Calculated properties

Formula	Space group	System	expt.	Method	Remark	E_vac − E_CBM [eV]
In5GaTe3Se3	Cm	sheet, 1 layer	-	PBE0@PBE	doubtful	3.51
ScSbSe₂S	-	2D sheet	-	DFT-LDA	doubtful	3.82
θ-Al₂O₃	-	(0 0 1) surface plane, 5.5-Å-thick slab	Al2O3 (phase not stated): electron affinity = 1 eV	HSE06@PBE	-	3.16
InCuSSe	#156	(11-20) surface plane, 8.0-Å-thick slab	-	WC	-	4.66